formula & system & functional & remark & result \\
\hline
clean (0001) surface of ruthenium & reaction Hf(OtBu)4 → C16H35HfO4* + H* (by C-H scission; Hf(OtBu)4 = tetrakis(tert-butoxo)hafnium) at a full inhibitor layer of pyridine (bound by pyridine → pyridine*; 2.5 per nm²), less one molecule per cell,, at a gas pressure of 10 Pa, in a 1.57 nm² simulation cell & transition-state theory on optB88-vdW//r²SCAN+rVV10 & not checked against measurements; with estimated vibrations & Arrhenius E$_{a}$ of the reaction from the adsorbed state at 250 °C 0.85 eV; log k (base 10, k in s⁻¹) for the surface reaction from the adsorbed state at 250 °C 4.5; common logarithm of the rate coefficient for the reverse process (per second) at 250 °C 4.2; lg of the reactive collision probability at the surface at 250 °C -4.9 \\
a-Nb$_{2}$O$_{5}$ & one Ne atom, min.-energy site, 1 cell, d(center–nearest atom) = 2.75 Å in pristine glass, min. contact d(Ne···O) = 2.81 Å & PBE0-D3(BJ) on r²SCAN+rVV10 geometries & not checked against measurements; a learned potential made the glass & dissolution energy (referenced to the free gas, negative if favorable) -0.01 eV \\
the reaction NHNH* → 2 NH* on Rh(211) & - & optB88-vdW//rev-vdW-DF2 & the same calculation in rev-vdW-DF2 missed its lab check & activation barrier relative to the adsorbed reactant 0.77 eV; apparent activation energy relative to the gas-phase reactant -1.77 eV \\
amorphous InGaZnO$_{4}$ & In atom (bonded to 6 O at 2.06 to 2.50 Å), defect-free, melt-quenched sample 7 & LAK on r²SCAN geometries & such values missed their lab check, which had only other elements; a learned potential made the glass & ¹¹⁵In NMR quadrupolar coupling parameter C_Q 315 MHz \\